compound; symmetry; case; functional; calculated band gap [eV]; experiment
orthorhombic GeS; Pnma, No. 62; +3% biaxial strain in the (100) plane; GW (G0W0@PBE); 1.76; unstrained GeS (orthorhombic, Pnma): band gap = 1.65 eV (direct)